{"formula": "(001)-oriented triclinic Ni2SeTe2 surface", "sg": "No. 2", "case": "14.9 Å thin film", "xc": "r2SCAN+rVV10", "work function Φ [eV]": 4.83}
{"formula": "(100)-oriented orthorhombic CoYGe2 surface", "sg": "No. 63", "case": "10.2 Å thin film", "xc": "r2SCAN+rVV10", "work function Φ [eV]": 4.27}
{"formula": "(010)-oriented orthorhombic SnTi3 surface", "case": "10.4 Å thin film", "xc": "hybrid DFT (HSE06)", "work function Φ [eV]": 4.06}
{"formula": "(001)-oriented monoclinic Mo8Ta3 surface", "sg": "No. 12", "case": "11.9 Å thin film", "xc": "hybrid DFT (HSE06)", "work function Φ [eV]": 3.80}